Computed values

Crystal	Symmetry	Case	Method	Remark	Result
Ge5 Rh3 Sc2	Cmc2$_{1}$, no. 36	(021)-oriented surface	DFT (r2SCAN)	-	E$_{surf}$ 1.4 J/m^2
C2 Cr1 Sc1	P6$_{3}$/mmc, no. 194	-	r²SCAN, for the best-conducting or the mean polarisation	above a zero of ε1 at 1.44 eV that is too damped to count	lowest plasmon energy for the most conductive or the average polarisation 11.47 eV
ε-W$_{2}$C	-	-	the Boltzmann equation for a metal (r²SCAN, scaled by Ziman's formula, with PBEsol's spin-orbit correction)	-	r2SCAN Ziman electron-phonon resistivity at 77 K, SOC-corrected where applicable 10.54 uOhm cm
ZnInCl3	P1	-	rev-vdW-DF2	-	magnetic moment per atom 0.0 Bohr magnetons per atom